Q: What does r²SCAN give for Co_Ir at the Σ3 (112)[1-10] STGB in CsCl-type IrAl (most stable site, solute coverage of 1 atom per 0.88 nm²)?
A: The closest Co-Al separation at the solute atom is 2.50 Å, the closest Co-Ir separation at the solute atom is 2.63 Å, the Bader charge of the Co solute is -0.74 e, the Hirshfeld magnetic moment on the Co solute atom is 1.50 μ_B and the Voronoi volume of the Co solute is 13.4 Å³.